| formula | space group | theory | result |
|---|---|---|---|
| LiGeNbO5 | Pnma, orthorhombic | r²SCAN | bulk modulus 105 GPa |
| La2Ni3PdSb4 | Pccm | r²SCAN | calculated band gap 0.0 eV |